Computed values

1. tetragonal As1 Pd2 Si1 Sr1 (space group I4mm): GGA-PBEsol density of states N(E) averaged over approximately E_F ± 0.4 eV 0.496 states/eV per atom
2. (110)-oriented tetragonal Au1 Nb5 Pd4 surface (space group P4/mmm), 5.9 Å film: HISS calculated energy gap 0.00 eV
3. tetragonal Ge1 Mg1 Ta1 (space group P4/nmm): PET-OMat-S (machine-learned potential) C44 50.41 GPa, ν_VRH 0.353
4. orthorhombic H2 O5 Sr3 V2 (space group Immm), N substituting for O (site 1 of 3), 5% N: GGA-PBEsol (remark: not the ground state) density of states N(E) averaged over approximately E_F ± 0.4 eV 0.384 states/eV per atom, spin polarisation near the Fermi level 39.25 %, total spin magnetic moment of the cell 10.57 Bohr magnetons, largest local spin magnetic moment μ_spin 1.228 Bohr magnetons
5. (010)-oriented monoclinic As6 Ca3 Hf1 Sc2 surface (space group C2/m), 11.8 Å film: GGA-PBEsol E_vac − E_VBM 4.10 eV
6. (11-20)-oriented rhombohedral Al1 As3 Ga4 N2 surface (space group R3m), 7.3 Å film: BEEF-vdW (remark: doubtful: it includes the strain energy of another functional's geometry) surface energy per unit area 0.04 J m⁻²
7. tetragonal Ag1 Au4 Ca2 Ga3 (space group P-4m2): r²SCAN density of states N(E) averaged over approximately E_F ± 0.4 eV 0.380 states/eV per atom
8. monoclinic Fe1 Nb1 O6 Sr2 (space group P21/c), neutral O vacancy (site 3 of 3), 40-atom cell: GGA-PBEsol (remark: not the ground state) total spin magnetic moment of the cell 18 Bohr magnetons, largest local spin magnetic moment μ_spin 3.773 Bohr magnetons
9. MoW5Si2 (space group P-4m2): r²SCAN transverse acoustic velocity v_T in polycrystalline form 3.188 km s⁻¹, Θ_D (elastic) 430.7 K
10. tetragonal Al1 Cu1 Ni1 (space group I4mm): MACE-MPA-0 (machine-learned potential) formation enthalpy -0.36 eV/atom
11. Zr2Ge (space group I4/mcm): rMS-RPBEl (remark: doubtful: it includes the strain energy of another functional's geometry) formation enthalpy -0.81 eV/atom
12. monoclinic Be1 Pb1 S8 Zn6 (space group Cm), neutral S vacancy (site 3 of 8), 32-atom cell, from the pure elements: PET-OMat-S (machine-learned potential) formation energy E_f 1.75 eV
13. trigonal As1 Ga3 P2 (space group P3m1), Sn substituting for Ga (site 2 of 6), 1 in 24: HSE (remark: doubtful) calculated maximum bandgap in the neighbourhood of the Fermi energy 1.096 eV, total spin magnetic moment of the cell 0.000 Bohr magnetons, largest local spin magnetic moment μ_spin 0.000 Bohr magnetons
14. (010)-oriented orthorhombic C4 N1 Zr5 surface (space group Immm), 9.3 Å film: GGA-PBEsol surface energy per unit area 1.78 J m⁻²
15. orthorhombic Mg5 S3 Se1 Te1 (space group Imm2): GGA-PBEsol hole effective mass (harmonic mean over directions) 0.387 m0, Hill-averaged shear modulus G_H 45.29 GPa, E_Hill 110.9 GPa, frequency of the highest optical mode at Γ in the computed cell 335.1 cm-1, alloy formation enthalpy from the Immm parent compounds Mg5S3Se2 and Mg5S3Te2 11.73 meV per atom, ν_VRH 0.224
16. orthorhombic La1 Lu1 S3 (space group Pnma): GGA-PBEsol effective mass of electrons 0.99 m0